Compound & Space group & System & Functional & Remark & Result \\
\hline
Ga$_4$CoRh$_3$ & #123 & (110)-oriented surface, film 4.2 angstroms in thickness & PBEsol+SOC & - & density of states within about 0.2 eV of the Fermi level 0.908 states/eV per atom; largest spin moment on one atom 1.209 μB; largest orbital moment on one atom, in size 0.132 μB \\
NbZr$_3$HfN$_5$ & #8 & C$_{\mathrm{N}}$ (site 5 of 5), site fraction 1/15 & r²SCAN & - & density of states within about 0.4 eV of the Fermi level 0.322 states/eV per atom \\
Cs2TlSb & P21/m & (010) surface, 4.7 Å film & rSCAN & - & calculated smallest direct gap 1.390 eV \\
YGe & #62 & (100)-oriented surface, film 15.8 angstroms in thickness & HSEsol & - & density of states within about 0.2 eV of the Fermi level 0.496 states/eV per atom \\
Mo$_3$WS$_4$Se$_4$ & #25 & neutral Mo$_{\mathrm{Se}}$ (next to 3 Mo), 24-atom simulation cell, with respect to the elemental phases & r2SCAN+rVV10 & - & formation energy 4.82 eV \\
ordered Mo$_{0.5}$W$_{0.5}$Pt$_2$ & #59 & - & r²SCAN & - & lattice constant a 2.765 Å; lattice constant b 3.966 Å; lattice constant c 16.62 Å; density 19.32 g/cm³; mean distance to the nearest neighbour 2.732 Å; mean distance from Pt to its 12 nearest neighbours 2.782 Å \\
VNa$_3$Br$_6$ & #5 & - & r²SCAN & - & net magnetic moment 0.20 μB/atom \\
Pd$_4$Pt$_2$B & #70 & neutral V$_{\mathrm{Pd}}$, calculated in a cell of 28 atoms & r²SCAN & - & mean outward shift of the defect site's first shell of neighbours -0.048 Å; largest shift of a host atom 0.091 Å \\
Rh$_5$Ge$_7$ & #107 & neutral Ge$_{\mathrm{Rh}}$ (5-fold site), calculated in a cell of 36 atoms & GGA-PBEsol & - & density of states within about 0.4 eV of the Fermi level 0.356 states/eV per atom \\
CaY2Au2AgIn3 & Imm2 & - & PET-MAD-S 1.6 (machine-learned potential) & - & shear modulus (Hill average) 29.04 GPa; Young's modulus (Hill average) 76.32 GPa; Poisson's ratio (Hill average) 0.314; longitudinal speed of sound in a polycrystal 3.549 km/s; transverse speed of sound in a polycrystal 1.848 km/s; elastic Debye temperature 216.2 K \\
NiPt$_2$ & #141 & (001)-oriented surface, film 11.4 angstroms in thickness & r²SCAN & - & net magnetic moment 0.57 μB/atom \\
CoIrSrB$_2$ & #119 & (100)-oriented surface, film 5.6 angstroms in thickness & r2SCAN+rVV10 & - & surface energy 2.27 J/m2 \\
CrRbCl$_3$ & #15 & Fe$_{\mathrm{Cr}}$ (site 2 of 2), site fraction 1/8 & GGA-PBEsol & not the ground state & substitution energy 0.50 eV \\
stannite SnZnCu$_2$Se$_4$ & - & Si$_{\mathrm{Se}}$, site fraction 1/16 & MACE-MPA-0+D3(BJ) (machine-learned potential) & - & substitution energy 1.77 eV \\
TiCrIrZn & F-43m & - & GGA-PBEsol & - & elastic Debye temperature 406.5 K \\
In4Sn5 & I4/mmm & neutral In vacancy, 27-atom cell & r²SCAN & - & density of states within about 0.4 eV of the Fermi level 0.456 states/eV per atom \\
AgInSe2 & - & (11-20) film, about 9 Å thick (on the ordered crystal's own axes), with Te for the outermost Se & r²SCAN & - & calculated smallest direct gap 1.064 eV \\
D024 Pt$_3$Ti & - & - & optB86b-vdW & - & density of states within about 0.4 eV of the Fermi level 0.601 states/eV per atom \\
Ni$_6$PdFe & #187 & Co$_{\mathrm{Ni}}$ (site 1 of 2), site fraction 1/18 & r2SCAN+rVV10 & - & density of states within about 0.4 eV of the Fermi level 0.977 states/eV per atom; spin polarisation near the Fermi level -69.99 %; net spin moment of the cell 24.61 μB; largest spin moment on one atom 3.236 μB \\
Pt$_2$Rh$_4$Sc$_2$B & #139 & Cl$_{\mathrm{B}}$, site fraction 1/4 & TM & - & density of states within about 0.4 eV of the Fermi level 0.614 states/eV per atom \\
Sn$_6$AuPd$_8$ & #148 & - & PET-OMat-S (machine-learned potential) & - & shear modulus (Hill average) 11.56 GPa; Young's modulus (Hill average) 33.39 GPa; elastic constant C11 120.2 GPa; elastic constant C12 104.1 GPa; elastic constant C13 69.63 GPa; elastic constant C33 163.1 GPa \\
MoWSSe$_3$ & - & neutral V$_{\mathrm{Se}}$ (site 1 of 3) in a sheet, 36-atom simulation cell, with respect to the elemental phases & r2SCAN+D3(BJ)-ATM & - & formation energy 2.71 eV \\
Ti$_3$WZrC$_5$ & #160 & Nb$_{\mathrm{Zr}}$, site fraction 1/4 & r²SCAN & - & density of states within about 0.4 eV of the Fermi level 0.260 states/eV per atom \\
In$_2$Sr$_3$As$_4$ & #12 & neutral V$_{\mathrm{Sr}}$ (5-fold site), calculated in a cell of 27 atoms & optPBE-vdW & doubtful & net spin moment of the cell 0.219 μB; largest spin moment on one atom 0.036 μB \\